First-principles data

compound & symmetry & case & functional & remark & result \\
\hline
gaseous TiCp(OMe) & - & name: (cyclopentadienyl)(methoxo)titanium & PBE0-D3(BJ)//ωB97X-D3(BJ) & not checked against measurements & vertical IP 6.05 eV; IP_ad 5.94 eV \\
zinc-blende GaAs & F-43m & B on Ga's site next to interstitial H, charge +1 & DFT-r2SCAN & - & Bader partial charge q on one arsenic atom lying 1.2 Å from the defect center -0.11 e; average Bader charge of 2 As atoms 2.6 Å from the defect center -0.53 e; Bader partial charge q on one gallium atom lying 3.2 Å from the defect center 0.65 e; Bader partial charge q on one arsenic atom lying 3.3 Å from the defect center -0.53 e; average Bader charge of 2 Ga atoms 3.4 Å from the defect center 0.66 e; average Bader charge of 2 Ga atoms 3.6 Å from the defect center 0.67 e \\
the reaction Rh(CH3CH(CH2)CH3)F5* + H* → RhF5* + CH3CH(CH3)CH3* on Al/Rh-terminated RhAl(110) & - & - & harmonic transition-state theory on rev-vdW-DF2 & this method missed its lab check on barriers; only an estimate, as no saddle converged; a reactant or product has no intact minimum & lg(k_rev/s⁻¹) at 300 °C, site-normalised, unit coverages -13.5 \\
SiMe3(OEt) adsorbed on bare RuO2(110) & - & adsorbed as the whole molecule, 0.85 per square nanometre & vdW-DF2 & - & shortest O_ads–Ru_surf bond distance 2.37 Å \\
AbA/BcB/AbA/BaB-stacked 4L MoS₂ & - & sites labeled bottom to top, uppercase for anions and lowercase for cations & DFT (LDA) & not checked against measurements & interlayer spacing between layers 1 and 2 from the bottom (nearest atomic planes) 2.892 Å; interlayer spacing between layers 2 and 3 from the bottom (nearest atomic planes) 2.897 Å; interlayer spacing between layers 3 and 4 from the bottom (nearest atomic planes) 2.927 Å \\
InP (indium monophosphide) & - & Er substitutional on In, neutral charge state & DFT-r2SCAN & - & off-centre shift of erbium relative to the lattice site 0.01 Å \\
Mn + Ge system (two neutral atoms in free space) & - & lowest electronic state found, head-on collision, vs. center-of-mass energy & scalar-relativistic CCSD(T) & not checked against measurements & distance of closest approach at 1 eV 1.861 Å; distance of closest approach at 3 eV 1.730 Å; distance of closest approach at 10 eV 1.512 Å; distance of closest approach at 30 eV 1.270 Å; distance of closest approach at 300 eV 0.770 Å; distance of closest approach at 3000 eV 0.3812 Å \\
Cu(111) with a single adatom & - & reaction Cu* + 2 Hacac(g) → Cu(acac)2(g) + H2(g) at the added Cu atom (originally bonded to 3 Cu), surface area of 1.37 nm² per cell & RPBE//r2SCAN+rVV10 & not checked against measurements & overall reaction energy per atom removed 0.47 eV \\
H-covered Si(001)-2×1 & - & reaction AsH3(g) + H* → AsH2* + H2(g) (exchange with a surface group; the two bonds swap partners) at a surface Ge atom next to Si, A = 2.36 nm² per surface cell & ωB97M-V//r2SCAN+rVV10 with a CCSD(T) cluster correction & not checked against measurements & Ea from the adsorbed state 2.27 eV; transition state energy with respect to the isolated reactants 2.03 eV; reverse activation energy from the adsorbed products 2.55 eV; overall activation energy, largest rise from any state to a later one, with desorption included 2.27 eV \\
InGaZnO₄ (amorphous) & - & Ga atom (bonded to 4 O; 3.41 Å from the defect) at an O vacancy (charge +2; the missing O was bonded to 1 In, 1 Ga and 1 Zn; nearest metals Zn at 2.0 Å, Ga at 2.3 Å, In at 2.5 Å, Ga at 3.1 Å and Ga at 3.3 Å) & HSE06 on r2SCAN geometries & such values missed their lab check; a learned potential made the glass & C_Q(⁷¹Ga) 18.4 MHz \\
ThCr2Si2-type Pd₂LaAs₂ & - & DFT-r2SCAN optimised crystal structure & LAK & - & Fermi velocity averaged over the Fermi surface 6.71 ×10⁵ m/s \\
Gd/Nb-codoped HfO₂ in the antipolar Pbca phase, 6.25 cation% Gd and 6.25 cation% Nb & - & stress-free, Hf₂₈Gd₂Nb₂O₆₄ SQS supercell, one configuration & r2SCAN+rVV10 & not checked against measurements & energy above the polar orthorhombic phase (Pca2_1) -18.1 meV per formula unit \\
reaction Ru(EtCp)(dmpd)(g) + 14 NH3(g) → Ru(s) + 14 HCN(g) + 24 H2(g) & - & dmpd: 2,4-dimethylpentadienyl & ωB97M(2) with measured sublimation enthalpies & the same calculation in ωB97M-V missed its lab check & ΔHr at 298 K 25.59 eV \\
polar orthorhombic (Pca21) Hf0.5Zr0.5O2 with uncompensated vacancies on 3.12% of the O sites & - & stress-free, one quasi-random Hf16Zr16O62 cell & r2SCAN+rVV10 & - & mean net Bader charge of Hf 2.71 e; mean net Bader charge of Zr 2.55 e; mean net Bader charge of O -1.36 e \\
SrAu2 & Imma & r2SCAN structure, axes a < b < c & DFT-HSE06 & - & (ρ₀λ)_a, constant mean free path 15.7 ×10⁻¹⁶ Ω m²; (ρ₀λ)_b, constant mean free path 26.4 ×10⁻¹⁶ Ω m²; ρλ along the c axis at constant λ 17.6 ×10⁻¹⁶ Ω m²; ρλ product (constant mean free path, from the direction-averaged conductivity) 18.9 ×10⁻¹⁶ Ω m² \\
MoSi₂ & - & surface step with line direction [33̄1] on the (110) plane, C11b structure, unreconstructed, one layer high, from the vicinal (2 1 -3) surface with terraces 3.4 Å wide & RPBE on rescaled PBEsol geometries & such dipoles came out smaller than the few measured ones & step dipole moment per repeat unit (positive when it reduces the work function) -0.017 D \\